Crystal & Case & Method & Remark & Segregation energy relative to the film center (negative if favorable) [eV per La] \\
\hline
a free-standing (001) film of 6 cation layers cut from polar orthorhombic (Pca21) HfO2 & polar axis c, 1×2 cell, with 2 × (OH⁻ added on the positive face and H⁺ added on the negative face), doped with 1 La for Hf and 1 interstitial H per 52 Å² cell, dopants in the outermost cation layer at the polarization's negative face & r2SCAN on r2SCAN+rVV10 geometries & the same calculation in r2SCAN+rVV10 missed its lab check & -2.296 \\